First-principles data

Within HISS, SnY2La4SiC2 (space group I4/mmm, #139) (remark: doubtful: the cell and its end members may not have kept one structure) is found to have a formation energy referenced to the Fm-3m phases of Y6SnSiC2 and La6SnSiC2 of 30.69 meV/atom.